DFT results

tetragonal AlCo2Pt2Ti2Zn in P-4m2 / DFT (r2SCAN) / largest spin moment within a sphere: 1.66 μB / mean spin splitting in the top 1 eV of filled states: 0.060 eV / mean spin splitting in the bottom 1 eV of empty states: 0.043 eV / best other order less best altermagnet: -1.7 meV per magnetic atom
hexagonal AlFeLa3S7 in P63 / DFT (r2SCAN) / largest spin moment within a sphere: 3.36 μB / mean spin splitting in the top 1 eV of filled states: 0.012 eV / mean spin splitting in the bottom 1 eV of empty states: 0.006 eV / best other order less best altermagnet: 0.1 meV per magnetic atom
tetragonal B4CeIr4 in P42/n / DFT (r2SCAN) / largest spin moment within a sphere: 0.84 μB
LaFeTeO6 in P-31c / r²SCAN+U / largest spin moment within a sphere: 4.02 μB
monoclinic BiCoSc3 in P21/m / DFT (r2SCAN) / largest spin moment within a sphere: 0.31 μB
Rb3WCl7 in P4/mbm / r²SCAN+U+rVV10 / largest spin moment within a sphere: 1.25 μB / best other order less best altermagnet: -0.5 meV per magnetic atom
MoPt2-type CrNi2 / DFT (r2SCAN) / largest spin moment within a sphere: 2.39 μB
monoclinic FeGe2 in C2/m / DFT (r2SCAN) / largest spin moment within a sphere: 1.69 μB; vs measured: FeGe2 (I4/mcm): ordered moment 1 μB (for Fe, 4.2 K, approximate)